Simulation summary

We ran MACE-MPA-0 (machine-learned potential) on PdAgSn (P4/nmm) and found that its energy of formation is -0.25 eV/atom.